When ordered ZrTe₀.₅Se₀.₅ (Imma) is calculated with optB88-vdW, the formation energy per atom is -1.04 eV per atom.
When RbKS₅ (Cm) (at 3 GPa) is calculated with DFT-r2SCAN, the calculated minimum vertical band gap is 1.553 eV.
We ran DFT-HSE06 on ordered Ba₀.₂Ca₀.₈Te (C2/m) and found that its calculated minimum vertical band gap is 2.743 eV.
When BaCaO2 (P4/mmm) is calculated with PET-OMat-S (machine-learned potential) (remark: without LO-TO splitting), the top zone-centre optical mode is 352 cm^-1.
When GeSe₂ (I4₁/amd) is calculated with AM05, the density of electronic states g(E) within roughly 0.2 eV on either side of the Fermi level is 0.301 states/eV per atom.
When ordered Sr₀.₅Ca₀.₅S (R-3m) is calculated with DFT-PBEsol, the bulk modulus is 57 GPa.
We ran PET-OMAD-S (machine-learned potential) on L12 Ni₃Si (+2% uniaxial strain along [110]) and found that its atomic volume is 10.5 A^3/atom.
When In₃O₄I (P4/mmm) is calculated with DFT-r2SCAN, the formation energy per atom is -1.35 eV per atom.
When YMoN3 (Ama2) (+1.5% biaxial strain in the (010) plane, other dimensions held) is calculated with MN15, the calculated minimum vertical band gap is 3.965 eV.
We ran EAM (force field) on Ta2Co (I4/mcm) (-2% biaxial strain in the (110) plane) (remark: without LO-TO splitting) and found that its top zone-centre optical mode is 327 cm^-1.
We ran evGW0@r²SCAN on ordered Ga₀.₂Al₀.₈Sb₀.₆As₀.₄ (R3m) and found that its calculated minimum vertical band gap is 1.012 eV.
We ran HSE06+D3(BJ) on I₄BrCl (P1) and found that its calculated band gap Eg is 2.36 eV.